TiNbMo2 (space group P4/mmm) was studied in PBEsol, where its electronic DOS in a window of about ±0.4 eV centered on the Fermi energy equals 1.132 states/eV per atom.

Y3Pd2Ga3Ge (10-10) (space group No. 189) (12.7 Å thick layer) was studied in PBEsol, where its surface energy σ equals 1.5 J m-2.

Within r2SCAN, the neutral point defect V(Zn) (site 1 of 2) in BeHg3Zn2Te6 (space group No. 8) (supercell of 36 atoms) is found to have an average outward movement of the atoms coordinating the defect site of -0.072 Å and a maximum change in position of a host atom of 0.214 Å.

The (110) surface of Lu5Ir2 (space group C2/c) (11.6 Å film) was studied in r²SCAN+SOC, where its electronic DOS in a window of about ±0.2 eV centered on the Fermi energy equals 0.752 states/eV per atom.

Within PBEsol, a (11-20) film of HgSnBi2 (about 9 Å thick ({110} on the underlying cubic axes), with Cd for the outermost Hg) is found to have an average distance from each atom to its closest neighbor of 3.025 Å, a geometric thickness (center to center of the outermost atoms) of 7.065 Å and a shortest interatomic distance between a substituted site and the remainder of the film of 3.021 Å.

Within PBEsol, Hf2AlSi2 (100) (space group No. 71) (5.7 Å thick layer) is found to have a surface energy σ of 2.1 J m-2.

The point defect Hf(Pt) in Pt2Si (space group No. 139) (1/16 substitution) was studied in HSE06, where its electronic DOS in a window of about ±0.4 eV centered on the Fermi energy equals 0.249 states/eV per atom.

A neutral Fe-on-Ge antisite in Ti6FeGe2 (space group P-62m) (27-atom cell, from the pure elements) was studied in PBEsol, where its ΔEf equals 2.2 eV.

LaRhSiN (100) (space group No. 129) (7.9 Å thick layer) was studied in HSE06, where its workfunction equals 3.2 eV.

The neutral point defect V(In) in Sc2InAlN4 (space group No. 123) (supercell of 32 atoms) was studied in r²SCAN+rVV10 (remark: doubtful: the moment doesn't fit the electron count, so bands are partly filled on this k-mesh), where its total magnetic moment per cell equals 0.645 Bohr magnetons and its largest local spin magnetic moment μ_spin equals 0.099 Bohr magnetons.

Within r2SCAN, Re substituting for Mo in Mo2Ga2C (space group P63/mmc) (1 in 16) is found to have a length of lattice vector a of 3.040 Å, a unit-cell edge length c of 17.97 Å, a mean dopant–neighbour distance over the 3 closest atoms of 2.102 Å and a ΔV/V (per-atom volumes) of -0.263 %.

Within PET-OMat-S (machine-learned potential), the (10-11) surface of Ag2Cu3 (space group R-3m) (4.7 Å film) is found to have a surface energy σ of 1.1 J m-2.

Within r2SCAN, the point defect Bi(S) in PtRh2S4 (space group No. 141) (1/16 substitution) is found to have a substitutional energy of 1.3 eV.

ordered AlP0.4Sb0.6 (space group No. 119) was studied in HSE06, where its calculated direct band gap equals 1.312 eV and its hole effective mass mh* harmonically averaged over directions equals 0.246 m_0.

In3AlGa2N5As (space group No. 8) was studied in BLYP, where its calculated band gap equals 0.0 eV.

AgCuAl2Se4 (100) (space group No. 121) (5.6 Å thick layer) was studied in MS0, where its ionization energy equals 5.7 eV.